Simulation summary

| Compound | Space group | Case | Functional | Near-Fermi-level density of states (DOS, window half-width ≈ 0.4 eV) [states/eV per atom] |
|---|---|---|---|---|
| orthorhombic Hf | Cmcm | point defect $\mathrm{Zr_{Hf}}$, biaxial ε$_{∥}$ = +0.75% on (10$\bar{1}$0), 12.5% Zr | vdW-DF-cx | 0.901 |